Simulation summary

| compound | space group | case | theory | remark | formation enthalpy [eV] |
|---|---|---|---|---|---|
| Ga6AlPAs6 | R3m, rhombohedral | neutral Cu interstitial, vs. pure elements, 42 atoms/cell | hybrid DFT (HSE06) | doubtful: it includes the strain energy of another functional's geometry | 2.14 |